BaPt3Ag2 (P6/mmm); rSCAN (remark: doubtful: it includes the strain energy of another functional's geometry); E_form -0.44 eV/atom
TiMoAuAl (Pmmm); rSCAN (remark: doubtful: it includes the strain energy of another functional's geometry); E_form -0.40 eV/atom
ZrMo5Ge2 (P-4m2); DFT-PBEsol; volume per atom 15.4 Å^3/atom
In7NSb6 (R3m); DFT-PBEsol (remark: without LO-TO splitting); highest Γ-point phonon frequency 495 cm-1
Cs2TiSe3 (Cmcm), +1% isotropic strain within the (010) plane; SG4; calculated electronic band gap 0.83 eV
InAl3As2Sb2 (R3m); DFT-HSE06; transverse sound velocity vt of the polycrystalline aggregate 2.762 km/s; Debye temperature from elastic constants 303.2 K
CsSbCl6 (R-3); r²SCAN+D3(BJ)-ATM (remark: doubtful); hole effective mass (harmonic mean over directions) 3.175 m_0
MgBeGe2P4 (I-4), -3.6% isotropic strain within the (001) plane; CHGNet 0.3.0+D3(BJ) (machine-learned potential); strain energy per atom 4.394 meV/atom; mean biaxial stress (tension positive) -1.180 GPa
AuInS2 (P-4m2); DFT-r2SCAN; mass density 6.472 g/cc; mean NN distance 2.502 Å; unit cell dimension a 4.067 Å; c-axis length 5.831 Å; average distance from the Au site to its 4 nearest neighbors 2.503 Å
Zn5S3Te2 (C2), uniaxial strain ∥ [010]: -3%; DFT-HSE06 (remark: without LO-TO splitting); highest Γ-point phonon frequency 308 cm-1
Ba3CaH4N4 (I4mm); PBEsol+D3; CBM effective mass 0.30 m_0
AsSe4SF (P1); r²SCAN+D3(BJ); CBM effective mass 0.76 m_0